Calculated properties

| formula | space group | functional | result |
|---|---|---|---|
| rhombohedral yttrium zirconium nitride (YZrN2) | R-3m, no. 166 | r²SCAN | Wulff shape elongation 1.01; degree of flatness of the equilibrium particle shape 1; fraction of the Wulff shape covered by the predominant {hkl} family 100 %; ⟨γ⟩_Wulff 1.354 J/m2; formation energy at a particle size of 5 nm -1.809 eV atom⁻¹; degree of sphericity of the equilibrium crystal habit 0.81 |
| Mg3TeO6 | R-3 | r²SCAN | Wulff shape elongation 1.019; degree of flatness of the equilibrium particle shape 1; fraction of the Wulff shape covered by the predominant {hkl} family 44 %; ⟨γ⟩_Wulff 1.39 J/m2; formation energy at a particle size of 5 nm -2.245 eV atom⁻¹; degree of sphericity of the equilibrium crystal habit 0.94 |
| Sb2AsSe2 | C2/m | r2SCAN+D4 | Wulff shape elongation 1.06; degree of flatness of the equilibrium particle shape 1.82; fraction of the Wulff shape covered by the predominant {hkl} family 41 %; ⟨γ⟩_Wulff 0.37 J/m2; formation energy at a particle size of 5 nm -0.111 eV atom⁻¹; degree of sphericity of the equilibrium crystal habit 0.87 |
| RbCaBi | P4/nmm | r2SCAN+rVV10 | Wulff shape elongation 1; degree of flatness of the equilibrium particle shape 2.294; fraction of the Wulff shape covered by the predominant {hkl} family 53 %; ⟨γ⟩_Wulff 0.35 J/m2; formation energy at a particle size of 5 nm -0.749 eV atom⁻¹; degree of sphericity of the equilibrium crystal habit 0.82 |
| tetragonal Fe7Al intermetallic | I4/mmm, no. 139 | r2SCAN+rVV10 | Wulff shape elongation 1; degree of flatness of the equilibrium particle shape 1.04; ⟨γ⟩_Wulff 2.737 J/m2; formation energy at a particle size of 5 nm 0.150 eV atom⁻¹; degree of sphericity of the equilibrium crystal habit 0.97 |
| As2Se3 | R-3m | r2SCAN+D4 | Wulff shape elongation 1; degree of flatness of the equilibrium particle shape 1.57; fraction of the Wulff shape covered by the predominant {hkl} family 38 %; ⟨γ⟩_Wulff 0.21 J/m2; formation energy at a particle size of 5 nm -0.054 eV atom⁻¹; degree of sphericity of the equilibrium crystal habit 0.90 |
| orthorhombic Ti3Bi intermetallic | Cmcm, no. 63 | r²SCAN | Wulff shape elongation 1.35; degree of flatness of the equilibrium particle shape 1.1; fraction of the Wulff shape covered by the predominant {hkl} family 39.6 %; ⟨γ⟩_Wulff 1.02 J/m2; formation energy at a particle size of 5 nm 0.012 eV atom⁻¹ |
| tetragonal lithium rhodium carbide (Li2Rh2C) | P4/mmm, no. 123 | r²SCAN | Wulff shape elongation 1; degree of flatness of the equilibrium particle shape 1.77; ⟨γ⟩_Wulff 1.40 J/m2; formation energy at a particle size of 5 nm -0.035 eV atom⁻¹; degree of sphericity of the equilibrium crystal habit 0.90 |
| BiGaTe2 | R-3m | r2SCAN+rVV10 | Wulff shape elongation 1; degree of flatness of the equilibrium particle shape 1.16; fraction of the Wulff shape covered by the predominant {hkl} family 24 %; ⟨γ⟩_Wulff 0.405 J/m2; formation energy at a particle size of 5 nm -0.114 eV atom⁻¹; degree of sphericity of the equilibrium crystal habit 0.94 |
| monoclinic hafnium zirconium carbide (Hf2Zr2C3) | C2/m, no. 12 | r²SCAN | Wulff shape elongation 1; degree of flatness of the equilibrium particle shape 1.09; fraction of the Wulff shape covered by the predominant {hkl} family 59 %; ⟨γ⟩_Wulff 1.96 J/m2; formation energy at a particle size of 5 nm -0.691 eV atom⁻¹; degree of sphericity of the equilibrium crystal habit 0.84 |
| Zr3GeO8 | I-42m | r²SCAN | Wulff shape elongation 1; degree of flatness of the equilibrium particle shape 1.12; fraction of the Wulff shape covered by the predominant {hkl} family 36 %; ⟨γ⟩_Wulff 1.54 J/m2; formation energy at a particle size of 5 nm -3.137 eV atom⁻¹; degree of sphericity of the equilibrium crystal habit 0.96 |
| orthorhombic ScWOs intermetallic | Imma, no. 74 | r2SCAN+rVV10 | Wulff shape elongation 1.04; degree of flatness of the equilibrium particle shape 1.01; fraction of the Wulff shape covered by the predominant {hkl} family 24 %; ⟨γ⟩_Wulff 2.979 J/m2; formation energy at a particle size of 5 nm 0.153 eV atom⁻¹; degree of sphericity of the equilibrium crystal habit 0.97 |
| BaY2O4 | Pnma | r²SCAN | Wulff shape elongation 1.11; degree of flatness of the equilibrium particle shape 1.06; fraction of the Wulff shape covered by the predominant {hkl} family 22 %; ⟨γ⟩_Wulff 1.08 J/m2; formation energy at a particle size of 5 nm -3.450 eV atom⁻¹; degree of sphericity of the equilibrium crystal habit 0.93 |
| monoclinic copper nickel oxide (Cu2NiO2) | C2/c, no. 15 | r²SCAN | Wulff shape elongation 1.08; degree of flatness of the equilibrium particle shape 1.02; fraction of the Wulff shape covered by the predominant {hkl} family 25 %; ⟨γ⟩_Wulff 0.849 J/m2; formation energy at a particle size of 5 nm -0.535 eV atom⁻¹; degree of sphericity of the equilibrium crystal habit 0.94 |
| Ca2InOsO6 | P21/c | r²SCAN | Wulff shape elongation 1.07; degree of flatness of the equilibrium particle shape 1; fraction of the Wulff shape covered by the predominant {hkl} family 21 %; ⟨γ⟩_Wulff 1.387 J/m2; formation energy at a particle size of 5 nm -2.113 eV atom⁻¹; degree of sphericity of the equilibrium crystal habit 0.95 |
| hexagonal ordered YTe0.25S0.75 | P63/mmc, no. 194 | r²SCAN | Wulff shape elongation 1.09; degree of flatness of the equilibrium particle shape 1; fraction of the Wulff shape covered by the predominant {hkl} family 53 %; ⟨γ⟩_Wulff 0.87 J/m2; formation energy at a particle size of 5 nm -1.937 eV atom⁻¹; degree of sphericity of the equilibrium crystal habit 0.95 |